| Compound | Symmetry | Functional | Remark | Lowest ω_opt(Γ) (< 0 if imaginary) [cm-1] |
|---|---|---|---|---|
| FeGaMnNi | F-43m | DFT (PBEsol) | - | 212.7 |
| Pd5Zn6 | C2/m | DFT (PBEsol) | doubtful: it relaxed to a cell whose proportions differ from the given one's by over 8% | 58.13 |
| ScFeGe | I4/mmm | DFT (PBEsol) | - | 147.7 |
| Al5Co2Cu2Ir | C2/m | DFT (PBEsol) | - | 98.49 |
| FeNi7Pt4 | P-1 | DFT (PBEsol) | - | 92.39 |
| Cd3S3TeZn | P3m1 | PET-OMAD-S+D3(BJ) (machine-learned potential) | - | 22.90 |
| Ag3PtZn4 | P4/mmm | DFT (PBEsol) | - | 49.46 |
| AuNiPd2 | R-3m | EAM (force field) | - | 51.39 |
| Ba2PdPt | P21/m | PET-OMat-S (machine-learned potential) | - | 40.40 |
| Au8Pt | I4/mmm | MACE-MPA-0 (machine-learned potential) | - | 62.67 |
| Fe3Ni4 | Immm | DFT (PBEsol) | - | 89.86 |
| Fe7Mn | I4/mmm | DFT (PBEsol) | - | 203.9 |